GGA-PBE predicts that the (10-10) face of ordered Ta0.5Nb0.5C in R-3m, #166 (4.6 Å film) has a work function of 4.39 eV.